Simulation summary

When oxygen vacancy near the a-Al2O3/a-InGa3Zn2O8 interface (a-InGa3Zn2O8 side, 4.9 Å from interface 1, local coordination 1 Ga + 1 In + 1 Zn, Fermi level at the valence band maximum of a-InGa3Zn2O8, O2 molecule reference) is calculated with HISS (remark: one site in one model; a lower structure may be missing; not checked against measurements), the formation energy (charge +2) is -2.81 eV.
We ran DFT (r2SCAN) on Mo at the fcc Rh Σ5 (310)[001] symmetric tilt GB (most stable solute configuration, Γ = 1/0.91 atoms/nm²) and found that its shortest Mo-Rh distance from the solute is 2.60 Å, its Bader charge of the Mo solute is 1.10 e and its Voronoi volume of the Mo solute is 13.5 Å³.
When zirconium disilicide (ZrSi2) [Cmcm] (stoichiometric composition) is calculated with RPBE + transition-state theory with r²SCAN vibrations (remark: the same calculation in r2SCAN missed its lab check on diffusion in compounds; a lower path may exist), the Arrhenius activation energy at 300 °C of the net-transport (not tracer) diffusivity of Zr (along a) is 4.35 eV, the log10 of the net-transport (not tracer) diffusivity of Zr in cm²/s at 100 °C (along a) is -58.4, the log10 of the net-transport (not tracer) diffusivity of Zr in cm²/s at 300 °C (along a) is -37.9 and the log10 of the net-transport (not tracer) diffusivity of Zr in cm²/s at 400 °C (along a) is -32.2.
We ran r²SCAN+rVV10 on ZrO2 in the polar orthorhombic Pca2_1 structure with La replacing 12.5% and Ge replacing 6.25% of the cations, charge-balanced by vacancies on 3.12% of the O sites (unstressed, disorder represented by a single Zr26La4Ge2O62 quasirandom cell) (remark: the polar phase is strongly distorted; a more distorted form of the stress-free polar phase is lower) and found that its effective coordination number of La is 6.8, its mean bond length of La is 2.413 Å, its effective coordination number of Zr is 6.3, its mean bond length of Zr is 2.134 Å, its effective coordination number of Ge is 4.4 and its mean bond length of Ge is 1.825 Å.
When the EI fragmentation CF3SO3H + e⁻ → [CF3]⁺ + SO2(OH) + 2e⁻ (gas phase) (parent molecule: trifluoromethanesulfonic acid) is calculated with ωB97M-V//ωB97X-D3(BJ) (remark: not checked against measurements), the thermochemical threshold energy at 0 K is 11.85 eV.
When the reaction Ni(tmeda)(C2H4)Cl* → Ni(tmeda)Cl* + C2H4* on Al/Ni-terminated NiAl(110) (tmeda: tetramethylethylenediamine) is calculated with harmonic transition-state theory on r²SCAN+rVV10//rev-vdW-DF2 (remark: the same calculation in rev-vdW-DF2 missed its lab check on barriers; only an estimate, as no saddle converged), the log10 of the backward rate constant in s⁻¹ (300 °C, per site at unit coverages) is 7.6.
We ran r²SCAN+rVV10 on wurtzite ZnO with 4.17% Sr on the cation sublattice (unstressed, disorder represented by a single Zn46Sr2O48 quasirandom cell) (remark: not checked against measurements) and found that its static permittivity perpendicular to c (at fixed strain) is 8.77 and its static permittivity along c (at fixed strain) is 9.65.
We ran rev-vdW-DF2 on Al(CH3)3 adsorbed on Mo(110) precovered with 7.1 CH3 per nm² (1.12 nm² cell) and found that its net Bader charge on the adsorbate is -0.02 e, its work function change on adsorption is 0.31 eV and its highest harmonic wavenumber of the adsorbate is 3000 cm-1.